Computed values

LAK on r2SCAN geometries run on amorphous phase of In-Ga-Zn-O with 4:2:3 cation stoichiometry, Ga atom (bonded to 5 O; 3.76 Å from the defect) at interstitial H (charge -1; as H on metal; nearest metals In at 1.9 Å, In at 1.9 Å, Zn at 3.5 Å, Zn at 3.5 Å and In at 3.6 Å) (remark: such values missed their lab check; a learned potential made the glass; usually not the lowest form at this charge; includes a lasting rearrangement of the glass) finished: ⁷¹Ga quadrupole coupling C_Q (eQV_zz/h) = 14.0 MHz
HSE06 on r2SCAN geometries run on amorphous phase of In-Ga-Zn-O with 1:2:1 cation stoichiometry, O atom (neighbours Ga at 1.89 Å (which has 3 O), Ga at 1.90 Å (5 O), Ga at 2.09 Å (5 O), Zn at 2.23 Å (5 O); 3.09 Å from the defect) at an O vacancy (charge +1; the missing O was bonded to 2 Ga and 1 Zn; nearest metals Ga at 1.7 Å, Zn at 2.0 Å, Ga at 2.6 Å, Zn at 3.4 Å and Ga at 3.5 Å) (remark: a learned potential made the glass; this form is never the stable one in HSE06) finished: site-projected s spin magnetisation (PAW sphere) = 0.008 electrons, p-electron spin moment of the atom within its PAW sphere = 0.045 electrons
RPBE ΔSCF on r2SCAN+rVV10 geometries run on clean (010) face of orthorhombic NiSi (Pnma, shortest axis b), Al atom (bonded to 3 C, and to 2 Ni of the surface) of intact adsorbed AlMe3, coverage 0.89 × 10¹⁴ cm⁻² (remark: its lab check passed, but had no case like this; the thin slab distorts; the surface is metastable, as it has a lower form; its calibration, in a metal, may not carry over; at best metastable, as a reacted form is lower) finished: Al 2p3/2 core-level binding energy (CLBE, Fermi-level reference, aligned to one measured peak) = 72.92 eV
scalar-relativistic r2SCAN run on isolated V⁰–Re⁰ atom pair, lowest state identified, atoms colliding head-on, vs. initial relative kinetic energy (remark: not checked against measurements) finished: minimum approach distance at an energy of 300 eV = 0.838 angstrom, minimum approach distance at an energy of 1000 eV = 0.629 angstrom, minimum approach distance at an energy of 3000 eV = 0.452 angstrom
ωB97X-D3(BJ) run on gaseous RhBr(CO)3, name: bromotricarbonylrhodium finished: ZPVE = 0.705 eV, harmonic wavenumber of the lowest-frequency vibration = 50 cm^-1, highest harmonic vibrational frequency = 2273 cm^-1
HSE06 on r2SCAN geometries run on low-density amorphous structure of InGaZnO4 at 5.24 grams per cubic centimetre, O atom (bonded to 2 Ga and 1 Zn; 2.84 Å from the defect) at an O vacancy holding one H (charge -1; as H on metal; the missing O was bonded to 2 In and 1 Ga; nearest metals Ga at 1.8 Å, In at 2.2 Å, In at 2.5 Å, Ga at 3.2 Å and In at 3.5 Å) (remark: such values missed their lab check; a learned potential made the glass; metals trap two of the electrons, and in HSE06 such forms are almost never as stable as charge +1; includes a lasting rearrangement of the glass) finished: ¹⁷O C_Q = 5.54 MHz
LDA on r2SCAN+rVV10 geometries run on free-standing Al2O3(001) (θ parent phase, C2/m, thickness of 6 cation layers), orientation referred to a 11.8 Å × 2.9 Å × 5.6 Å cell, 2×1 periodic cell, after adsorption of 1 H2O per 34 Å² on each face (remark: the same calculation in r2SCAN+rVV10 missed its lab check) finished: surface energy (mean of both faces, relative to the crystal and free H2O at 0 K) = 0.68 J/m2, total-energy change on adsorption per H2O added to the pristine slab (negative if stabilizing) = -4.186 eV
r²SCAN run on amorphous phase of In-Ga-Zn-O with 1:3:2 cation stoichiometry, Zn atom (bonded to 4 O; 3.98 Å from the defect) at an O vacancy holding one H (charge -1; as H on metal; the missing O was bonded to 1 In, 1 Ga and 1 Zn; nearest metals Zn at 1.5 Å, Ga at 1.6 Å, In at 2.4 Å, Ga at 3.1 Å and Zn at 3.3 Å) (remark: such values missed their lab check; a learned potential made the glass; the structure isn't a minimum in HSE06; metals trap two of the electrons, and in HSE06 such forms are almost never as stable as charge +1) finished: nuclear quadrupole coupling constant C_Q of ⁶⁷Zn = 13.0 MHz, quadrupolar asymmetry parameter ηQ = 0.76